## trigonal Ge3Si4C5 (P3m1, No. 156)
LAK results
remark: doubtful: it includes the strain energy of another functional's geometry
formation energy: 0.77 eV per atom

## orthorhombic Cu2CaSiSe3Te (Ama2, No. 40)
rMS-RPBEl results
remark: doubtful: it includes the strain energy of another functional's geometry
formation energy: -0.54 eV per atom

## monoclinic SnZn6Sc6Si2 (C2/m, No. 12)
r2SCAN results
formation energy: -0.46 eV per atom

## LaIrSbO6 (P312)
vdW-DF-C09 results
remark: doubtful: it includes the strain energy of another functional's geometry
formation energy: -1.87 eV per atom

## W2Ru3Ni (Cm)
AM05 results
remark: doubtful: it includes the strain energy of another functional's geometry
formation energy: 0.16 eV per atom

## orthorhombic ZnCuCsSe2 (Cmme, No. 67)
r2SCAN+D4 results
formation energy: -0.83 eV per atom

## Co2BiO6 (P-31m)
PBEsol results
formation energy: -1.09 eV per atom

## SrPd2GaAl (I-4m2)
PET-OMat-S (machine-learned potential) results
formation energy: -0.69 eV per atom

## triclinic TiZnCu2S2Se2 (P1, No. 1)
r2SCAN results
formation energy: -0.82 eV per atom

## tetragonal calcium sulfate (I4_1/a, No. 88)
SevenNet-l3i5 (machine-learned potential) results
formation energy: -2.14 eV per atom
lab value: CaSO4 (Cmcm): formation enthalpy -2.4748 eV/atom (298 K)

## TiMo2Ge2 (P4/mbm)
PBEsol results
formation energy: -0.27 eV per atom

## tetragonal Sn4Au4SrBa (P4mm, No. 99)
TM results
remark: doubtful: it includes the strain energy of another functional's geometry
formation energy: -0.59 eV per atom

## rhombohedral ZrTaSn2O6 (R3m, No. 160)
HSE06 results
remark: doubtful: it includes the strain energy of another functional's geometry
formation energy: -2.17 eV per atom

## hexagonal PtMn3 (P6_3/mmc, No. 194)
LDA results
formation energy: -0.25 eV per atom

## MgPtGa (P-62m)
r2SCAN results
formation energy: -0.76 eV per atom

## TiMoN2 (Pmm2)
PBEsol results
formation energy: -1.30 eV per atom